{"formula": "Nb7Ge", "sg": "Pm-3", "xc": "HISS", "electronic density of states near the Fermi level (within about 0.2 eV) [states/eV per atom]": 0.576}
{"formula": "rhombohedral In3GaP2Sb2", "sg": "R3m", "case": "(0001) biaxial strain, ε = +3.6%", "xc": "TPSS", "electronic density of states near the Fermi level (within about 0.2 eV) [states/eV per atom]": 0.043}
{"formula": "cubic TaRu2Ti", "sg": "Fm-3m", "xc": "hybrid DFT (HSE06)", "electronic density of states near the Fermi level (within about 0.2 eV) [states/eV per atom]": 0.502, "average v_F [10⁵ m/s]": 4.850}
{"formula": "tetragonal BaRhGa", "sg": "P4/nmm", "case": "in the SrRhGa lattice", "xc": "DFT (PBEsol)", "electronic density of states near the Fermi level (within about 0.2 eV) [states/eV per atom]": 0.481}
{"formula": "Nb2PdSi2", "sg": "Immm", "xc": "DFT (PBEsol)", "electronic density of states near the Fermi level (within about 0.2 eV) [states/eV per atom]": 0.337}
{"formula": "tetragonal HfZrIn", "sg": "P4/nmm", "xc": "BEEF-vdW", "electronic density of states near the Fermi level (within about 0.2 eV) [states/eV per atom]": 0.914}
{"formula": "monoclinic In2Al2N3Sb", "sg": "Pm", "case": "(100)-plane biaxial strain: +3%, cell clamped out of plane", "xc": "DFT (r2SCAN)", "electronic density of states near the Fermi level (within about 0.2 eV) [states/eV per atom]": 0.113, "energy difference ΔE with respect to the unstrained lattice [meV atom⁻¹]": 22.18, "avg. in-plane stress (+ = tension) [GPa]": 6.654}
{"formula": "tetragonal RhZn2In", "sg": "I-4m2", "xc": "DFT (r2SCAN)", "electronic density of states near the Fermi level (within about 0.2 eV) [states/eV per atom]": 0.292, "average v_F [10⁵ m/s]": 7.164, "direction-averaged Drude plasma frequency [eV]": 5.222, "Drude plasma frequency for light polarized in the basal plane [eV]": 5.595, "c-axis Drude plasma frequency [eV]": 4.382, "ρ_0λ averaged over transport directions [10⁻¹⁶ Ω m²]": 13.79}
{"formula": "monoclinic MoTeS4", "sg": "P2/m", "case": "(100) biaxial strain, ε = +3%", "xc": "r2SCAN+rVV10", "electronic density of states near the Fermi level (within about 0.2 eV) [states/eV per atom]": 0.181, "DOS spin polarization near E_F [%]": 99.91, "highest spin moment of any atom [Bohr magnetons]": 1.773, "energy difference ΔE with respect to the unstrained lattice [meV atom⁻¹]": 19.84, "avg. in-plane stress (+ = tension) [GPa]": 4.502}
{"formula": "NiAs-type NbS", "sg": "P6_3/mmc", "xc": "r2SCAN+SOC", "electronic density of states near the Fermi level (within about 0.2 eV) [states/eV per atom]": 0.648, "average v_F [10⁵ m/s]": 5.340}
{"formula": "tetragonal MoPdNi2Ge2", "sg": "P4mm", "case": "uniaxial [001] strain of -0.5%", "xc": "DFT (r2SCAN)", "electronic density of states near the Fermi level (within about 0.2 eV) [states/eV per atom]": 0.806, "energy difference ΔE with respect to the unstrained lattice [meV atom⁻¹]": 0.172, "applied uniaxial stress (σ > 0 for tension) [GPa]": -0.850}
{"formula": "NiLi7", "sg": "Fm-3m", "case": "on the lattice of NiAg7", "xc": "DFT (PBEsol)", "electronic density of states near the Fermi level (within about 0.2 eV) [states/eV per atom]": 0.436, "highest spin moment of any atom [Bohr magnetons]": 0.000}
{"formula": "Sc3MgGa2", "sg": "P4/mmm", "case": "on the lattice of Sc3ZnGa2", "xc": "r2SCAN+D3(BJ)", "electronic density of states near the Fermi level (within about 0.2 eV) [states/eV per atom]": 0.532}
{"formula": "rhombohedral Sc2Ru3Ir", "sg": "R-3m", "case": "in the Sc2Fe3Ir lattice", "xc": "DFT (PBEsol)", "electronic density of states near the Fermi level (within about 0.2 eV) [states/eV per atom]": 0.732}
{"formula": "cubic CoAlSi", "sg": "F-43m", "xc": "DFT (PBEsol)", "electronic density of states near the Fermi level (within about 0.2 eV) [states/eV per atom]": 0.650, "average v_F [10⁵ m/s]": 5.560, "shear modulus (VRH average) [GPa]": 59.25, "Hill Young's modulus E_H [GPa]": 157.9, "C11 [GPa]": 231.8, "C12 [GPa]": 120.3}
{"formula": "tetragonal CeTeCl", "sg": "P4/nmm", "xc": "PBEsol+U", "electronic density of states near the Fermi level (within about 0.2 eV) [states/eV per atom]": 1.748, "DOS spin polarization near E_F [%]": 99.68, "highest spin moment of any atom [Bohr magnetons]": 0.989}
{"formula": "L10 VRh", "xc": "DFT (PBEsol)", "electronic density of states near the Fermi level (within about 0.2 eV) [states/eV per atom]": 1.067, "average v_F [10⁵ m/s]": 4.454}
{"formula": "cubic MgTiCuZn", "sg": "F-43m", "case": "at p = 5 GPa", "xc": "WC", "electronic density of states near the Fermi level (within about 0.2 eV) [states/eV per atom]": 0.518, "average v_F [10⁵ m/s]": 4.201}
{"formula": "trigonal Pt3TeSSe4", "sg": "P3m1", "case": "(0001)-plane biaxial strain: +2%, cell clamped out of plane", "xc": "r2SCAN+D3(BJ)", "electronic density of states near the Fermi level (within about 0.2 eV) [states/eV per atom]": 0.225, "energy difference ΔE with respect to the unstrained lattice [meV atom⁻¹]": 11.78, "avg. in-plane stress (+ = tension) [GPa]": 4.288}
{"formula": "orthorhombic In4NAs3", "sg": "Amm2", "xc": "DFT (PBEsol)", "electronic density of states near the Fermi level (within about 0.2 eV) [states/eV per atom]": 0.172}
{"formula": "MgLuPt2Al2", "sg": "P-3m1", "xc": "DFT (r2SCAN)", "electronic density of states near the Fermi level (within about 0.2 eV) [states/eV per atom]": 0.408, "direction-averaged Drude plasma frequency [eV]": 6.131, "Drude plasma frequency for light polarized in the basal plane [eV]": 6.265, "c-axis Drude plasma frequency [eV]": 5.856, "ρ_0λ averaged over transport directions [10⁻¹⁶ Ω m²]": 10.79, "product of resistivity and electron mean free path in the ab plane [10⁻¹⁶ Ω m²]": 10.58}
{"formula": "Nb3In", "sg": "Cmmm", "xc": "hybrid DFT (HSE06)", "electronic density of states near the Fermi level (within about 0.2 eV) [states/eV per atom]": 0.713}
{"formula": "PdAu4Sn", "sg": "C2/m", "case": "+0.75% biaxial strain in the (010) plane", "xc": "DFT (PBEsol)", "electronic density of states near the Fermi level (within about 0.2 eV) [states/eV per atom]": 0.354, "energy difference ΔE with respect to the unstrained lattice [meV atom⁻¹]": 0.636, "avg. in-plane stress (+ = tension) [GPa]": 0.718}
{"formula": "orthorhombic VWB2", "sg": "Amm2", "case": "at p = 10 GPa", "xc": "SOGGA11", "electronic density of states near the Fermi level (within about 0.2 eV) [states/eV per atom]": 0.456, "average v_F [10⁵ m/s]": 4.628}